Computed values

According to DFT (PBE), Co2 Hf1 Sc2 (I4/mmm, no. 139) has a density of 7.23 g cm⁻³, a decomposition energy (negative if stable) of 33 meV per atom, a cohesive energy per atom of 5.24 eV atom⁻¹ and a density of states at the Fermi level of 0.59 per eV per atom.
According to DFT (PBE), trirutile Cr2TeO6 has a density of 5.65 g cm⁻³, a decomposition energy (negative if stable) of 66 meV per atom and a cohesive energy per atom of 4.80 eV atom⁻¹.